Computed values

uncoated RuO₂(110) substrate, ordered monolayer of the phosphonic acid C12H27O3P (R-PO(OH)2 → RPO3H* + H*, R = dodecyl, H* on a surface anion), 5.1 molecules per nm², 2 per cell by BEEF-vdW on rev-vdW-DF2 geometries (remark: not checked against measurements; r2SCAN+rVV10's magnetism here may be an artefact) -> work function of the unfunctionalized surface 5.78 eV
hydroxylated monoclinic HfO2(001), with 7.6 bridging OH per nm², C atom (in C3H8HfN; bonded to 3 H and N) of the adsorbed product of the step O-H* + (O)2Hf(NEtMe)2* → (O)3Hf(NEtMe)* + HNEtMe (earlier: Hf(NEtMe)4 binds at O-H and loses NEtMe as HNEtMe, then the grafted group loses NEtMe as HNEtMe to another O-H), coverage 0.95 per nm² by HSE06 ΔSCF on r2SCAN+rVV10 geometries (remark: its lab check passed, but had no case like this; the product may have lower forms) -> C 1s binding energy (referenced to the vacuum level of the adsorbate-free surface, calibrated to one measured line) 290.96 eV
Ge–Si bond cleavage in Ge(SiH₃)(OH)₂-SiH₃ (a cluster model of SiGe) by HF in aqueous solution, 6 further explicit waters, etchant at 1 mol/L, associative path by ωB97M-V/SMD//B3LYP-D4 (remark: this method missed its lab check) -> free energy of the pre-reaction complex with respect to the isolated reactants at 25 °C 16.0 kJ mol⁻¹, first transition-state free energy referenced to the reactants at infinite separation (germanium–fluorine bond formation, 25 °C) 52.1 kJ mol⁻¹, relative Gibbs energy of intermediate 1 (adduct, 25 °C, separated reactants = 0) 42.8 kJ mol⁻¹, G(TS2) − G(separated reactants) for the Ge–Si bond-breaking step at 25 °C 143.5 kJ mol⁻¹, G_rel of intermediate 2 after bond scission and attachment of a new group to the center (25 °C, reference: separated reactants) 137.7 kJ mol⁻¹, TS3 Gibbs energy vs. free reactants (2 H transfers, 25 °C) 146.7 kJ mol⁻¹
wurtzite GaN (P63mc), Ca on Ga's site next to a vacancy of Ga, net spin 1 μB at charge -1 and 2 μB at charge -2, in a metastable form at charge -2 by DD-r2SCAN (remark: one charge is never the lowest (negative U); the pair isn't bound at some charges; such barriers missed their lab check, and real ones can be far lower) -> height of the crossing point above the initial-state minimum in the configuration coordinate diagram, electron capture at q = -1 0.10 eV